Simulation summary

According to r2SCAN meta-GGA, Ga2Ca2Se2S3 (Pbca) has a bulk modulus B0 of 41 GPa.
At the r²SCAN+rVV10 level, Cu(111) in contact with rhombohedral perovskite-type LaAlO3(11−20) shows an interfacial separation of 2.00 angstrom.
According to r²SCAN+rVV10 with HSE06 band edges, In(101) on Zr-ended CaZrO3(010) (orthorhombic perovskite structure) has an electron injection barrier of 1.91 eV.
According to r²SCAN+rVV10, Ca(111) [Fm-3m]/BaAgP(0001) [P6_3/mmc], lattice match 2 has a shortest interfacial contact distance of 4.08 angstrom and a potential step due to the interface dipole of 1.37 eV.